DFT results

Formula & Symmetry & Theory & Remark & Result \\
\hline
AgCuRb2Se4Zn2 & C2/m & HISS & - & hole effective mass mh* harmonically averaged over directions 0.798 m0; Hill shear modulus 6.83 GPa; E_Hill 18.37 GPa; frequency of the highest optical mode at Γ in the computed cell 310.6 cm-1; νH 0.346; aggregate compressional wave velocity VP 2.462 km/s \\
RbLiZnO2 & C2/m & DFT-r2SCAN & - & hole effective mass mh* harmonically averaged over directions 1.538 m0 \\
O4TaY & Cmc2_1 & r²SCAN+rVV10 & doubtful & hole effective mass mh* harmonically averaged over directions 2.144 m0 \\
InP4SnTlZn & I-4 & DFT-PBEsol & doubtful: the gap is so narrow that the bands may be inverted & hole effective mass mh* harmonically averaged over directions 0.061 m0 \\
CdCl6RhTl & P312 & optB88-vdW & - & hole effective mass mh* harmonically averaged over directions 1.923 m0; Hill shear modulus 7.40 GPa; E_Hill 20.04 GPa; stiffness matrix element C11 44.73 GPa; stiffness matrix element C12 27.95 GPa \\
MgPoTeZn & Cc & DFT-r2SCAN & - & hole effective mass mh* harmonically averaged over directions 0.319 m0 \\
F6SbTl & R-3 & MS-B86bl & - & hole effective mass mh* harmonically averaged over directions 2.797 m0 \\
O8PSc2V & I-4m2 & LDA+U & - & hole effective mass mh* harmonically averaged over directions 3.978 m0 \\
KRhSe2 & R3m & DFT-r2SCAN & - & hole effective mass mh* harmonically averaged over directions 1.420 m0 \\
C3CdN6Sr2 & C2/m & TASK & - & hole effective mass mh* harmonically averaged over directions 1.353 m0 \\
CdMg2S6Zn3 & P3m1 & DFT-HSE06 & doubtful & hole effective mass mh* harmonically averaged over directions 0.619 m0 \\
ordered Cs0.5K0.5HCl2 & I422 & DFT-PBEsol & - & hole effective mass mh* harmonically averaged over directions 1.295 m0; stiffness matrix element C11 17.29 GPa; stiffness matrix element C12 17.89 GPa; stiffness matrix element C13 8.55 GPa; stiffness matrix element C33 19.35 GPa \\
ordered In0.25Al0.75P0.5Sb0.5 & Cmm2 & DFT (LDA) & - & hole effective mass mh* harmonically averaged over directions 0.325 m0 \\
O2PdRb2 & Cmc2_1 & DFT-PBEsol & - & hole effective mass mh* harmonically averaged over directions 2.069 m0; Hill shear modulus 17.39 GPa; E_Hill 47.30 GPa; νH 0.360; aggregate compressional wave velocity VP 3.726 km/s \\
AlB4N5 & R3m & PBEsol+D4 & - & hole effective mass mh* harmonically averaged over directions 0.978 m0 \\
GaNaSe2 & R-3m & vdW-DF-C09 & - & hole effective mass mh* harmonically averaged over directions 0.498 m0 \\
BeN4Sn2Zn & I-4 & DFT-r2SCAN & - & hole effective mass mh* harmonically averaged over directions 0.286 m0 \\
ordered Cs0.5Rb0.5S & Imm2 & DFT-r2SCAN & doubtful & hole effective mass mh* harmonically averaged over directions 2.607 m0 \\
HfLa2MgO6 & R-3 & DFT-PBEsol & - & hole effective mass mh* harmonically averaged over directions 1.067 m0 \\
GePtZr & F-43m & AM05 & - & hole effective mass mh* harmonically averaged over directions 0.388 m0 \\
ordered Cd0.2Mg0.8S0.4Se0.6 & R3m & DFT-PBEsol & - & hole effective mass mh* harmonically averaged over directions 0.548 m0; Hill shear modulus 16.06 GPa; E_Hill 43.69 GPa; stiffness matrix element C11 79.06 GPa; stiffness matrix element C12 41.06 GPa \\
LiMoNaS4 & I-4 & DFT-r2SCAN & - & hole effective mass mh* harmonically averaged over directions 2.018 m0 \\
Ag2NaO9Ta3 & P-3m1 & optB86b-vdW & - & hole effective mass mh* harmonically averaged over directions 1.767 m0 \\
ordered In0.5Al0.5Se & Cc & mBEEF & - & hole effective mass mh* harmonically averaged over directions 0.653 m0 \\